First-principles data

When YCuZnP2 [P3m1] is calculated with DFT (r2SCAN), the highest polar longitudinal frequency is 349 cm-1.
We ran DFT (r2SCAN) on KCu3Te2 [#12] and found that its highest polar longitudinal frequency is 214 cm-1.